Within r²SCAN, MgRh₃B (#44) is found to have an electrons per atom (filled shells, Rh 4d) of 8.3, a band centre from the Fermi level (filled shells, Rh 4d) of -2.84 eV, an electrons per atom (filled shells, B 2p) of 2.4 and a band centre from the Fermi level (filled shells, B 2p) of -4.55 eV.
Ba₃Rh₂Ga₄ (#12) was studied in r²SCAN, where its electrons per atom (filled shells, Ga 4p) equals 2.4 and its band centre from the Fermi level (filled shells, Ga 4p) equals -1.90 eV.
Y₃CuSi₂ (#62) was studied in r²SCAN, where its electrons per atom (filled shells, Y 4d) equals 2.0, its band centre from the Fermi level (filled shells, Y 4d) equals -1.94 eV, its electrons per atom (filled shells, Cu 3d) equals 9.6, its band centre from the Fermi level (filled shells, Cu 3d) equals -3.62 eV, its electrons per atom (filled shells, Si 3p) equals 3.3 and its band centre from the Fermi level (filled shells, Si 3p) equals -2.19 eV.
Within r²SCAN, CuCdCr₄Se₈ (#216) is found to have an electrons per atom (filled shells, Se 4p) of 4.7 and a band centre from the Fermi level (filled shells, Se 4p) of -2.87 eV.
Ti₂VC₃ (#71) was studied in r²SCAN, where its electrons per atom (filled shells, Ti 3d) equals 2.8, its electrons per atom (filled shells, V 3d) equals 3.7, its band centre from the Fermi level (filled shells, V 3d) equals -3.50 eV, its electrons per atom (filled shells, C 2p) equals 3.3 and its band centre from the Fermi level (filled shells, C 2p) equals -3.76 eV.
Within r²SCAN, Lu₆RuO₁₂ (#148) is found to have an electrons per atom (filled shells, Lu 5d) of 1.2, a band centre from the Fermi level (filled shells, Lu 5d) of -2.90 eV, an electrons per atom (filled shells, Lu 4f) of 14, a band centre from the Fermi level (filled shells, Lu 4f) of -1.91 eV, an electrons per atom (filled shells, Ru 4d) of 5.4 and a band centre from the Fermi level (filled shells, Ru 4d) of -4.37 eV.
Eu₂Cd₂As₃ (#12) was studied in r²SCAN+rVV10, where its electrons per atom (filled shells, Eu 5d) equals 1.6, its electrons per atom (filled shells, Eu 4f) equals 6.9, its band centre from the Fermi level (filled shells, Eu 4f) equals -0.41 eV, its electrons per atom (filled shells, Cd 4d) equals 10, its band centre from the Fermi level (filled shells, Cd 4d) equals -9.74 eV and its electrons per atom (filled shells, As 4s) equals 1.6.
TlBa6I5 (C2/m) was studied in r²SCAN+rVV10, where its electrons per atom (filled shells, I 5p) equals 5.7 and its band centre from the Fermi level (filled shells, I 5p) equals -5.51 eV.
Within r²SCAN+rVV10, Ba₂ScMg₂Bi₄ (#12) is found to have an electrons per atom (filled shells, Bi 6p) of 4.5 and a band centre from the Fermi level (filled shells, Bi 6p) of -1.98 eV.
U2Co3Al9 (Cmcm) was studied in r²SCAN, where its electrons per atom (filled shells, U 6d) equals 3.4, its band centre from the Fermi level (filled shells, U 6d) equals -2.74 eV, its electrons per atom (filled shells, U 5f) equals 2.8, its band centre from the Fermi level (filled shells, U 5f) equals -0.69 eV, its electrons per atom (filled shells, Co 3d) equals 8.0 and its band centre from the Fermi level (filled shells, Co 3d) equals -1.62 eV.
Within r²SCAN, Zn₃GaAl (#12) is found to have an electrons per atom (filled shells, Al 3p) of 2.8 and a band centre from the Fermi level (filled shells, Al 3p) of -4.06 eV.
Within r²SCAN+rVV10, C₄H₁₂F₁₀N₂Th₂ (#14) is found to have an electrons per atom (filled shells, Th 5f) of 0.5, a band centre from the valence band top (filled shells, Th 5f) of -1.60 eV, an electrons per atom (filled shells, C 2p) of 3.0, a band centre from the valence band top (filled shells, C 2p) of -3.49 eV, an electrons per atom (filled shells, F 2p) of 5.5 and a band centre from the valence band top (filled shells, F 2p) of -1.37 eV.